First-principles data

ScGeSbTe4 (R3m), sheet, 1 layer by RPBE (remark: doubtful) => electron affinity 4.25 eV
LaTaO4 (Cmc21), (010) surface, 22.0 Å film by PBEsol => electron affinity 3.04 eV
w-BN, (11-20)-oriented surface, 6.4 Å thick by PBEsol => electron affinity 2.98 eV [experiment: BN (cubic, F-43m): electron affinity -0.3 eV]
Mg₃SSe₂ (P3m1, trigonal), (11-20)-oriented surface, 4.1 Å thick by PBEsol => electron affinity 3.34 eV
InGaSSe (R3m), sheet, 2 layers by HSE06@PBE (remark: doubtful) => electron affinity 4.70 eV
wurtzite CdTe, (10-10)-oriented surface, 12.1 Å thick by r2SCAN+D4 => electron affinity 3.83 eV [experiment: CdTe (cubic, F-43m): electron affinity 4.4 eV]
InSbSeTe2 (R3m), sheet, 1 layer by LDA (remark: doubtful) => electron affinity 3.75 eV
CuI (P3m1, trigonal), two-dimensional structure, thickness of 2 layers by HSE06 => electron affinity 2.49 eV [experiment: CuI (F-43m): electron affinity 3 eV]
CdSb (Pbca), (100) surface, 12.8 Å film by vdW-DF-cx => electron affinity 3.93 eV
In2AlN3 (Imm2), (010) surface, 10.2 Å film by HSE06@PBE => electron affinity 4.24 eV
ordered MgS₀.₅Se₀.₅ (R-3m, rhombohedral), (11-20)-oriented surface, 5.6 Å thick by PBE => electron affinity 4.15 eV
Cs2TiPCl (P-6m2), (11-20) surface, 4.3 Å film by PBEsol => electron affinity 2.35 eV